First-principles data

| crystal | symmetry | system | method | result |
|---|---|---|---|---|
| YRh3C | Pm-3m | (100) surface | DFT (r2SCAN) | surface energy per unit area 1.9 J m-2 |
| La₃PSe₃ | Pm3̄m, no. 221 | temperature: 300 | Boltzmann equation in PET-MAD, on a structure that the potential relaxed and DFT didn't | mean lattice thermal conductivity κ_L at 300 K (BTE, machine learning potential) 4.50 W/m-K; BTE-calculated κ_latt in the direction of easiest heat flow at 300 K (ML interatomic potential) 4.50 W/m-K; lattice thermal conductivity along the least conductive direction at 300 K (BTE, machine-learned potential) 4.50 W/m-K; highest-to-lowest directional ratio of lattice thermal conductivity κ_l at 300 K obtained by solving the BTE with a machine learning potential (MLP) 1.00; isotopically pure mean κ_L at 300 K (MLIP, BTE) 4.54 W/m-K; average phonon linewidth as a percentage of frequency at 300 K from a BTE calculation with a machine learning potential (MLP) 1.6 % |